Calculated properties

Q: What does Boltzmann equation in PET-OMat, on a structure that the potential relaxed and DFT didn't give for PbCr2VO6 (Cmc21) (temperature: 300)?
A: The mean LTC at 300 K (phonon Boltzmann equation, machine-learned force field) is 4.05 W m-1 K-1, the lattice thermal conductivity (LTC) along the highest-LTC direction, MLFF-based BTE, 300 K is 5.61 W m-1 K-1, the phonon thermal conductivity κph in the direction where it is lowest, from the Boltzmann equation with an ML potential at 300 K is 1.18 W m-1 K-1, the ratio of κL along the most conductive direction to that along the least conductive at 300 K (Boltzmann transport, ML interatomic potential) is 4.76, the directionally averaged lattice thermal conductivity κL of the isotopically pure crystal at 300 K from the phonon BTE with an ML potential is 4.06 W m-1 K-1 and the avg. phonon linewidth/frequency (300 K, BTE, ML potential) is 2.76 %.

Task: estimate the Boltzmann equation in PET-MAD, on a structure that the potential relaxed and DFT didn't result for K3NaAl4Ge12Si7 (P-43n) (temperature: 300).
Answer: mean LTC at 300 K (phonon Boltzmann equation, machine-learned force field) 3.51 W m-1 K-1, lattice thermal conductivity (LTC) along the highest-LTC direction, MLFF-based BTE, 300 K 3.51 W m-1 K-1, phonon thermal conductivity κph in the direction where it is lowest, from the Boltzmann equation with an ML potential at 300 K 3.51 W m-1 K-1, ratio of κL along the most conductive direction to that along the least conductive at 300 K (Boltzmann transport, ML interatomic potential) 1.00, directionally averaged lattice thermal conductivity κL of the isotopically pure crystal at 300 K from the phonon BTE with an ML potential 3.58 W m-1 K-1 and avg. phonon linewidth/frequency (300 K, BTE, ML potential) 1.49 %

Q: What does Boltzmann equation in PET-MAD, on a structure that the potential relaxed and DFT didn't give for CdHfN2 (I-42d) (temperature: 300)?
A: The mean LTC at 300 K (phonon Boltzmann equation, machine-learned force field) is 23.59 W m-1 K-1, the lattice thermal conductivity (LTC) along the highest-LTC direction, MLFF-based BTE, 300 K is 25.19 W m-1 K-1, the phonon thermal conductivity κph in the direction where it is lowest, from the Boltzmann equation with an ML potential at 300 K is 22.79 W m-1 K-1, the ratio of κL along the most conductive direction to that along the least conductive at 300 K (Boltzmann transport, ML interatomic potential) is 1.11, the directionally averaged lattice thermal conductivity κL of the isotopically pure crystal at 300 K from the phonon BTE with an ML potential is 24.45 W m-1 K-1 and the avg. phonon linewidth/frequency (300 K, BTE, ML potential) is 0.70 %.

Task: estimate the Boltzmann equation in PET-MAD, on a structure that the potential relaxed and DFT didn't result for Al4AsLi3S6 (R3) (temperature: 300).
Answer: mean LTC at 300 K (phonon Boltzmann equation, machine-learned force field) 20.20 W m-1 K-1, lattice thermal conductivity (LTC) along the highest-LTC direction, MLFF-based BTE, 300 K 20.68 W m-1 K-1, phonon thermal conductivity κph in the direction where it is lowest, from the Boltzmann equation with an ML potential at 300 K 19.25 W m-1 K-1, ratio of κL along the most conductive direction to that along the least conductive at 300 K (Boltzmann transport, ML interatomic potential) 1.07, directionally averaged lattice thermal conductivity κL of the isotopically pure crystal at 300 K from the phonon BTE with an ML potential 20.39 W m-1 K-1 and avg. phonon linewidth/frequency (300 K, BTE, ML potential) 0.71 %